First-principles data

crystal & symmetry & case & method & remark & result \\
\hline
Ti3Pt5 & Ibam & r2SCAN structure, axes a < c < b & LAK & - & ballistic conductance per unit area across the (111) plane 0.382 ×10¹⁵ S/m² \\
Ti2InC & P63/mmc & - & r2SCAN meta-GGA & not checked against measurements & ballistic conductance per unit area across the (0001) plane 0.142 ×10¹⁵ S/m²; ballistic conductance per unit area across the (10-10) plane 0.466 ×10¹⁵ S/m²; ballistic conductance per unit area across the (11-20) plane 0.437 ×10¹⁵ S/m²; ballistic conductance per unit area across the (10-11) plane 0.460 ×10¹⁵ S/m²; orientation-averaged ballistic conductance per unit area 0.379 ×10¹⁵ S/m² \\
Hf$_{3}$P$_{2}$ & #62 & structure optimized with r2SCAN, axes chosen so that a > c > b & HSE06 hybrid DFT & - & ballistic conductance per unit area across the (001) plane 0.261 ×10¹⁵ S/m²; ballistic conductance per unit area across the (100) plane 0.255 ×10¹⁵ S/m²; ballistic conductance per unit area across the (010) plane 0.255 ×10¹⁵ S/m²; ballistic conductance per unit area across the (110) plane 0.256 ×10¹⁵ S/m²; ballistic conductance per unit area across the (101) plane 0.262 ×10¹⁵ S/m²; ballistic conductance per unit area across the (011) plane 0.261 ×10¹⁵ S/m² \\
LuIr$_{2}$ & #227 & crystal structure from r2SCAN & LAK & - & ballistic conductance per unit area across the (001) plane 0.358 ×10¹⁵ S/m²; ballistic conductance per unit area across the (110) plane 0.341 ×10¹⁵ S/m²; ballistic conductance per unit area across the (111) plane 0.343 ×10¹⁵ S/m² \\